Crystal, Symmetry, Method, min. optical phonon freq. at Γ (imag. as negative) [cm⁻¹]
Cs2ScAlF4Cl4, I4/mmm, PET-MAD-S 1.6 (machine-learned potential), 53.99
CoPt, Pnma, MACE-MPA-0 (machine-learned potential), 82.40